Simulation summary

Formula; Case; Functional; Remark; Result
interstitial-type H defect near the interface of an orthorhombic Hf₀.₅Zr₀.₅O₂(100) layer on non-crystalline SiO₂; host a-SiO₂, depth from interface 2: 2.8 Å, bonded neighbors: 1 O at q = +1, 1 Si and 1 Zr at q = -1; DFT-r2SCAN; "one site in one model; a metastable level in HSE06; its depth differs with its charge; the same calculation in HSE06 missed its lab check"; "CTL (+1/0) relative to the o-Hf₀.₅Zr₀.₅O₂ VBM 4.22 eV; CTL (0/-1) relative to the o-Hf₀.₅Zr₀.₅O₂ VBM 1.55 eV"
O vacancy near the o-Hf₀.₅Zr₀.₅O₂(100)/a-Al₂O₃ interface; a-Al₂O₃ side, 0.0 Å from interface 1, local coordination 2 Al + 1 Hf + 1 Zr; TASK; "one site in one model; the same calculation in HSE06 missed its lab check"; CTL (+1/0) relative to the o-Hf₀.₅Zr₀.₅O₂ VBM 4.13 eV